Computed values

- CdZn2As2 (cadmium zinc arsenide) [P42/nmc]: hybrid DFT (HSE06) theoretical smallest direct band-gap energy E_g,dir 0.76 eV, theoretical band-gap energy (incl. SOC) 0.67 eV
- TaO(AsO4) [P41212], neutral O vacancy: DFT (r2SCAN) ΔM_tot per vacancy 0.00 μ_B
- Fe2NiPt2Cu [Fdd2]: DFT (r2SCAN) net spin moment 1.27 μB/atom
- Pb2PtHfSn2O12 [P2/c], (110) surface plane: DFT (r2SCAN) surface energy per unit area 1.21 J/m2
- Cs2Ca2BiSb [P4mm]: the study of doping limits (r2SCAN+rVV10, against HSE06's band edges) p-type pinning level E_pin − E_VBM 0.03 eV, n-type doping limit (E_CBM − E_F) -0.69 eV
- AlSi4C4N [R3m]: hybrid DFT (HSE06) theoretical smallest direct band-gap energy E_g,dir 4.20 eV
- G-lanthanum disilicate [P21/c]: DFT (r2SCAN) shear modulus μ 41 GPa, elastic modulus 107 GPa
- Co3BeAl2 [P-3m1], (01-11) surface, no spin: DFT (r2SCAN) surface energy per unit area 3.08 J/m2